Computed values

hexagonal close-packed Li by DFT (LDA) => electronic density of states near the Fermi level (within about 0.4 eV) 0.474 states/eV per atom
SnGeBi$_4$Te$_8$ (Cm) by r2SCAN+D3(BJ) (remark: doubtful: the gap is so narrow that the bands may be inverted) => direction-averaged hole mass m$_h$ (harmonic mean) 0.422 m₀
Ti2SiGe (P-6m2), (010) surface, 7.0 Å film by DFT (r2SCAN) => vacuum work function 3.42 eV
Mg$_2$AgZn (Fm-3m), point defect Zn$_{Mg}^{×}$, supercell of 32 atoms by DFT (r2SCAN) => electronic density of states near the Fermi level (within about 0.4 eV) 0.248 states/eV per atom
Hf2Zr3O10 (I4/mmm) by DFT-PBE => a-axis length 3.606 Å, c-axis lattice parameter 25.50 Å
β-quartz GeO$_2$ by DFT (r2SCAN) => mass density 3.527 g/cm³, average nearest-neighbour interatomic distance 1.731 Å, a-axis length 5.374 Å, c-axis lattice parameter 5.910 Å, mean Ge–neighbor distance (4 nearest neighbors) 1.731 Å; vs experimental value: GeO2 (rutile, P42/mnm): density 6.286 g/cm³ (293 K, X-ray)
(100)-oriented TiNbSi$_2$ surface (Immm), 7.1-Å-thick slab by PW91 => vacuum work function 3.73 eV
Sn3GeO8 (Immm), neutral Sn vacancy (site 2 of 2), 24-atom cell by LAK => total spin moment m$_s$ of the cell 4 μB, largest local spin magnetic moment μ$_{spin}$ 0.722 μB
Cd$_2$SnGeO$_6$ (R3) by MACE-MPA-0 (machine-learned potential) => formation energy -1.52 eV per atom
Zn$_4$S$_3$Te (Amm2) by PET-MAD-S 1.6 (machine-learned potential) => incompressibility 66 GPa
SiGe$_3$N$_4$O$_2$ (P1) by DFT-PBE (remark: doubtful: it includes the strain energy of another functional's geometry) => formation energy -0.75 eV per atom
K$_2$Au$_3$, film, in (100) orientation,, slab thickness of about 7 Å by PBEsol+D3(BJ) => calculated electronic band gap 0.00 eV
Si5CGe4 (R3m), (11-20) surface, 3.8 Å film by DFT-PBEsol => average nearest-neighbour interatomic distance 2.200 Å, separation of the film's two opposite outermost atomic planes 2.746 Å, shortest interatomic contact 1.827 Å
TaSnSe$_4$ (P2/m), point defect Bi$_{Sn}$, 1 out of 4 by rev-vdW-DF2 => electronic density of states near the Fermi level (within about 0.4 eV) 0.344 states/eV per atom
rock-salt YN (Fm-3m), (110) surface, 8.6 Å film by PET-MAD-S 1.6 (machine-learned potential) => surface energy 2.49 J/m2
ThHg$_2$, film, in (11-20) orientation,, about 7 Å thick, with cadmium in place of the outermost mercury by DFT-PBEsol => average nearest-neighbour interatomic distance 3.007 Å, out-of-plane distance between the outermost atoms 5.260 Å, nearest-neighbor distance between a substituted site and the rest of the film 2.932 Å
NbTe4 (P4/mcc), (110) surface, 9.4 Å film by DFT-PBEsol (remark: doubtful: it includes the strain energy of another functional's geometry) => surface energy 0.24 J/m2
Al$_4$AsN$_3$ (P-43m), point defect Si$_{N}$, 1 out of 12 by SCAN (remark: doubtful) => total spin moment m$_s$ of the cell 0.258 μB, largest local spin magnetic moment μ$_{spin}$ 0.025 μB
(001)-oriented HoBi surface (Fm-3m), 6.3-Å-thick slab by DFT-PBE => vacuum work function 4.22 eV
Bi2Te3-type In$_2$Te$_3$ (R-3m), 2D sheet, number of layers: 2 by DFT-PBE => electronic density of states near the Fermi level (within about 0.2 eV) 0.340 states/eV per atom
(100)-oriented Ca$_2$CuO$_2$Cl$_2$ surface (I4/mmm), 5.7-Å-thick slab by DFT-PBE => vacuum work function 4.59 eV
TaInPI (P3m1), 2D sheet, number of layers: 3 by DFT (LDA) => electronic density of states near the Fermi level (within about 0.2 eV) 0.575 states/eV per atom
NaLaNi2O4 (Amm2) by MACE-MPA-0 (machine-learned potential) (remark: without LO-TO splitting) => highest-frequency Γ mode without LO–TO splitting 561 cm⁻¹
SrNdCrO$_4$ (I4mm) by DFT-PBEsol => magnetic moment per atom 0.86 μ_B/atom